Computed values

Task: estimate the PBEsol ΔSCF on r2SCAN geometries result for a Zn atom occupying an Al lattice site paired with a Ga atom occupying an Al lattice site in α-aluminum(III) oxide (charge -1, atom: O with 2 Al at 1.80 to 1.88 Å, 1 Zn at 1.94 Å and 1 Ga at 2.00 Å, 1.9 Å from the defect) (remark: such values missed their lab check).
Answer: O 1s core-electron binding energy shift (ΔCEBE) relative to the pristine lattice -0.84 eV

Task: estimate the r2SCAN+rVV10 result for a Sn atom occupying a Se lattice site in orthorhombic diantimony triselenide (Wyckoff 4c, CN = 3 (Sb), d_avg = 2.87 Å).
Answer: Bader charge of the Sn atom in charge state +4 0.87 e, Bader charge of the Sn atom in charge state +2 0.67 e, Bader charge of the Sn atom in charge state 0 0.39 e and Bader charge of the Sn atom in charge state -2 0.05 e

Task: estimate the r2SCAN ΔSCF on HSE06 geometries result for a Ge atom (bonded to 2 Si at 2.42 to 2.47 Å and 1 Ge at 2.45 Å; 2.1 Å from the defect's centre; 6.4 Å into the Si0.5Ge0.5 from the interface) at a Ge vacancy (charge -1; spin moment 1 μB; 7.8 Å into the Si0.5Ge0.5 from the interface) in a stack of pseudomorphic Si0.5Ge0.5 on Si(001) (remark: atoms' shifts narrowly missed their lab check; one small model of the interface; the mean of any spin-split line).
Answer: Ge 2p binding energy shift with respect to the same atom without the defect -0.82 eV

Task: estimate the PBEsol result for perovskite SrZrO3 with 1 Ca substituting for Zr and 1 O vacancy per 8 formula units (lowest-energy config. found, stress = 0, SG P1, pseudocubic a ≤ b ≤ c) (remark: not checked against measurements; the cell is polar, so this may be a frozen ferroelectric's response; includes local shifts around the defects).
Answer: ionic polarization calculated from formal charges 4.7 μC/cm2

Task: estimate the optB88-vdW//rev-vdW-DF2 result for the reaction CCC* → C2* + C* on Al/Cu-terminated θ-CuAl2(101) (remark: the same calculation in rev-vdW-DF2 missed its lab check; the surface itself rearranges).
Answer: activation energy from the adsorbed reactant 1.48 eV

Task: estimate the RPBE//r2SCAN+rVV10 result for the reaction NH3(g) → NH2* + H* (dissociative adsorption) at two neighbouring top atoms (bare C and bare C) on otherwise hydrogen-terminated diamond(111) (0.88 nm² surface cell) (remark: r2SCAN+rVV10 missed its lab check on barriers; a spin crossing wasn't calculated; its electronic state is in doubt).
Answer: activation barrier relative to the adsorbed state 0.62 eV and energy barrier of the reverse step 3.13 eV

Task: estimate the binary-encounter-Bethe (BEB) theory on G0W0 levels//ωB97X-D3(BJ) result for gaseous SiHCl (name: chlorosilylene) (remark: not checked against measurements).
Answer: electron kinetic energy at the ionisation cross-section peak (E_peak) 60 eV

Q: What does RPBE//r2SCAN+rVV10 give for the etch step (*Si)(*SiH)2Si• + CCl4(g) → (*Si)(*SiH)2SiCl + CCl3(g) (the dangling bond taking Cl from CCl4) on Si(110):H (1 H per top Si) (1.25 nm² surface cell) (remark: not checked against measurements)?
A: The E_ads = E(surface + reactant) − E(surface) − E(reactant) is 0.20 eV, the reaction energy from separated reactants to separated products is -1.16 eV, the reaction energy before product desorption (relative to isolated reactants) is -1.00 eV and the desorption energy E_des of the volatile product is -0.16 eV.

Task: estimate the HISS result for substitutional P paired with substitutional C in diamond-cubic germanium [Fd-3m, No. 227] (M_tot = 0 μ_B at q = +1, M_tot = 1 μ_B at q = 0) (remark: a lower electronic state was found; the pair isn't bound at some charges; one vibration describes it poorly; such values missed their lab check).
Answer: Huang–Rhys factor for lattice relaxation after the charge-state change 0 → +1, evaluated in charge state +1 26, effective vibrational energy ħΩ of the charge +1 state along the +1/0 configuration coordinate 35 meV and effective vibrational energy ħΩ of the charge 0 state along the +1/0 configuration coordinate 17 meV

Task: estimate the LAK on r2SCAN geometries result for an O atom (bonded to 1 In and 3 Zn at 1.94 to 2.24 Å) in amorphous ternary oxide containing indium and zinc in a mole ratio of 1 to 3 (sample 5, generated by quenching, no defect introduced) (remark: such values missed their lab check; a learned potential made the glass).
Answer: oxygen-17 quadrupolar coupling C_Q -2.43 MHz

Q: What does PBEsol give for perovskite BaTiO3:Sr,Zr (2 Sr_Ba + 2 Zr_Ti per 8 f.u.) (single SQS realization, lattice and atoms fully relaxed at zero pressure, Cm, axes apc ≤ bpc ≤ cpc) (remark: not checked against measurements; the cell is polar, so this may be a frozen ferroelectric's response; includes local shifts around the defects)?
A: The ionic polarization calculated from formal charges is 23.2 μC/cm2.

Q: What does CCSD(T)//ωB97X-D3(BJ) give for the vapor-phase conversion of SiF4 and SiH2I2 into SiF3I and SiH2FI by exchange of ligands (remark: not checked against measurements; its basis overbinds saddles with such heavy atoms, so the barrier is probably too low)?
A: The ΔH‡(298 K) relative to separated reactants on the singlet surface is 179.8 kJ/mol.

Q: What does r2SCAN give for an O atom (bonded to 3 Ga; 3.68 Å from the defect) at interstitial H (charge +1; as a hydroxyl; nearest metals Ga at 2.4 Å, Ga at 2.5 Å, In at 2.5 Å, Ga at 2.7 Å and Ga at 3.3 Å) in amorphous In-Ga oxide (In:Ga = 1:5) (remark: not checked against measurements; a learned potential made the glass; without the cell's charged background, about 0.2 eV higher per unit of positive charge; with the core hole its sign may differ)?
A: The O 1s binding energy shift in the initial-state approximation, relative to the O mean in the pristine film is 0.50 eV and the initial-state O 1s core-level shift (CLS) from the same atom's binding energy in the pristine structure is 0.15 eV.

Q: What does ωB97M-V//r2SCAN+rVV10 give for the reaction Sc(OCH3)3* → Sc vacancy + Sc(OCH3)3(g) at a top Sc atom (originally bonded to 6 F) on ScF3(100) at its sixfold site (1.62 nm² cell) (remark: not checked against measurements; includes a rearrangement of the surface; the vacancy's form may be peculiar to r2SCAN+rVV10)?
A: The desorption energy of the volatile etch product is 4.88 eV.

Task: estimate the r2SCAN+rVV10 result for an N atom (in C2H6N; bonded to 2 C, and to Al of the surface) of reacted Sn(NMe2)4 (split into C6H18N3Sn (on Al) and C2H6N (on Al)) on bare Al(111) (coverage 0.91 per nm²) (remark: other products may be lower).
Answer: nitrogen–carbon bond length 1.45 Å, adsorbate–surface N–Al bond length 1.84 Å and height above the topmost non-hydrogen atom of the adsorbate-free surface 2.5 Å

Q: What does r2SCAN on HSE06 geometries give for Zr on Al's site next to Zr on Al's site in wurtzite AlN [P63mc] (charge +1, spin 1/2, about Cs symmetry, nucleus: Al with 4 N at 1.88 to 1.89 Å, 5.33 Å from the atom with the most spin) (remark: the isotropic part lacks core polarization)?
A: The a_iso(²⁷Al) is 12.7 MHz and the ²⁷Al anisotropic hyperfine constant b (A∥ = a + 2b) is 0.67 MHz.